{"formula": "Fe2Co3", "case": "thin film exposing the (0001) face, ~8 Å slab cut parallel to {111} of the cubic parent structure, with Pd occupying the outermost Co sites", "xc": "PBEsol+SOC", "electronic density of states near the Fermi level (within about 0.2 eV) [states/eV per atom]": 0.859, "largest atomic spin magnetic moment [μ_B]": 2.854, "highest atom-resolved orbital moment mL in absolute value [μ_B]": 0.065}
{"formula": "Nb5In2(100) slab", "sg": "C2/m", "case": "film 9.9 angstroms in thickness", "xc": "r2SCAN+SOC", "electronic density of states near the Fermi level (within about 0.2 eV) [states/eV per atom]": 0.767}
{"formula": "Fe2Co3Pd3(11-20) slab", "sg": "P3m1", "case": "film 5.3 angstroms in thickness", "xc": "r²SCAN", "electronic density of states near the Fermi level (within about 0.2 eV) [states/eV per atom]": 0.667, "electron spin polarization in an energy window around EF [%]": -35.71, "largest atomic spin magnetic moment [μ_B]": 3.340}
{"formula": "calcium metal", "case": "thin film exposing the (0001) face, thickness ~13 Å, La replacing the outermost Ca atoms", "xc": "HSE", "electronic density of states near the Fermi level (within about 0.2 eV) [states/eV per atom]": 1.749}
{"formula": "Sr2Ag2In", "sg": "P4/mbm", "xc": "LDA", "electronic density of states near the Fermi level (within about 0.2 eV) [states/eV per atom]": 0.573}
{"formula": "Sc2RhPd", "sg": "P4/mmm", "case": "(110) surface, 11.3 Å film", "xc": "vdW-DF-cx", "electronic density of states near the Fermi level (within about 0.2 eV) [states/eV per atom]": 0.626}
{"formula": "V2Pd(100) slab", "sg": "P4/nmm", "case": "film 5.9 angstroms in thickness", "xc": "r2SCAN+D3(BJ)", "remark": "doubtful", "electronic density of states near the Fermi level (within about 0.2 eV) [states/eV per atom]": 0.674, "electron spin polarization in an energy window around EF [%]": 42.43, "largest atomic spin magnetic moment [μ_B]": 2.071}
{"formula": "BaY2Ag3", "sg": "P4/mmm", "xc": "GGA-PBEsol", "electronic density of states near the Fermi level (within about 0.2 eV) [states/eV per atom]": 0.711}
{"formula": "Zr4AuAs(101) slab", "sg": "P4/mcc", "case": "film 6.3 angstroms in thickness", "xc": "r²SCAN", "electronic density of states near the Fermi level (within about 0.2 eV) [states/eV per atom]": 1.087}
{"formula": "Ru3Ga2Al", "case": "thin film exposing the (010) face, ~13 Å slab cut parallel to {110} of the cubic parent structure, with Si occupying the outermost Ga sites", "xc": "r²SCAN", "electronic density of states near the Fermi level (within about 0.2 eV) [states/eV per atom]": 0.681}
{"formula": "HfZr2Co3", "sg": "P-3m1", "case": "(10-10) surface, 7.7 Å film", "xc": "GGA-PBEsol", "electronic density of states near the Fermi level (within about 0.2 eV) [states/eV per atom]": 0.927, "largest atomic spin magnetic moment [μ_B]": 0.000}
{"formula": "VMoRu(100) slab", "sg": "P4/nmm", "case": "film 6.0 angstroms in thickness", "xc": "GGA-PBEsol", "electronic density of states near the Fermi level (within about 0.2 eV) [states/eV per atom]": 0.943}